{"compound": "SnGe₇", "space_group": "P3m1, #156", "system": "+3% biaxial strain in the (0001) plane", "method": "GFN1-xTB (tight binding)", "E_strain [meV per atom]": 15.44, "average in-plane stress (σxx + σyy)/2 (tensile > 0) [GPa]": 3.188}
{"compound": "Ba₂ZrTiO₆", "space_group": "Pmm2, #25", "system": "+1.5% uniaxial strain along [001], other dimensions held", "method": "GGA-PBEsol", "E_strain [meV per atom]": 1.770, "stress along the uniaxial loading direction (positive for tension) [GPa]": 3.049}
{"compound": "CdZnSSe", "space_group": "Cm, #8", "system": "+3% biaxial strain in the (010) plane, other dimensions held", "method": "PET-MAD-S 1.6+D3(BJ) (machine-learned potential)", "E_strain [meV per atom]": 17.88, "average in-plane stress (σxx + σyy)/2 (tensile > 0) [GPa]": 3.835}
{"compound": "Zn₂PCl", "space_group": "P3m1, #156", "system": "-3.6% biaxial strain in the (0001) plane, other dimensions held", "method": "DFT-LDA", "E_strain [meV per atom]": 32.61, "average in-plane stress (σxx + σyy)/2 (tensile > 0) [GPa]": -7.229}
{"compound": "wurtzite BeSe", "system": "-3% biaxial strain in the (0001) plane", "method": "GGA-PBEsol", "E_strain [meV per atom]": 19.81, "average in-plane stress (σxx + σyy)/2 (tensile > 0) [GPa]": -6.490}
{"compound": "CdZnO₂", "space_group": "P3m1, #156", "system": "-1.5% biaxial strain in the (0001) plane", "method": "DFT-LDA", "E_strain [meV per atom]": 2.928, "average in-plane stress (σxx + σyy)/2 (tensile > 0) [GPa]": -2.395}
{"compound": "TiWO₅", "space_group": "Pmn2₁, #31", "system": "-1% biaxial strain in the (001) plane", "method": "PET-OMAD-S (machine-learned potential)", "E_strain [meV per atom]": 2.227, "average in-plane stress (σxx + σyy)/2 (tensile > 0) [GPa]": -2.784}
{"compound": "Fe₄Co₅Pt", "space_group": "Cmmm, #65", "system": "+1% uniaxial strain along [001], other dimensions held", "method": "PET-OMat-S (machine-learned potential)", "E_strain [meV per atom]": 1.171, "stress along the uniaxial loading direction (positive for tension) [GPa]": 3.074}
{"compound": "MoSn₃S₈", "space_group": "R3̄m, #166", "system": "+1% biaxial strain in the (0001) plane", "method": "PET-MAD-S 1.6 (machine-learned potential)", "E_strain [meV per atom]": 1.177, "average in-plane stress (σxx + σyy)/2 (tensile > 0) [GPa]": 0.784}
{"compound": "GaAl₃As₄", "space_group": "P2/m, #10", "system": "+2% biaxial strain in the (100) plane", "method": "GFN1-xTB (tight binding)", "remark": "doubtful: it relaxed to a cell whose proportions differ from the given one's by over 8%", "E_strain [meV per atom]": 6.011, "average in-plane stress (σxx + σyy)/2 (tensile > 0) [GPa]": 2.635}
{"compound": "GeSiO₄", "space_group": "Cmmm, #65", "system": "+3% uniaxial strain along [010]", "method": "GGA-PBE", "E_strain [meV per atom]": 9.832, "stress along the uniaxial loading direction (positive for tension) [GPa]": 11.10}
{"compound": "FeVO₃", "space_group": "R3c, #161", "system": "-3% biaxial strain in the (0001) plane", "method": "r²SCAN", "remark": "doubtful", "E_strain [meV per atom]": 20.80}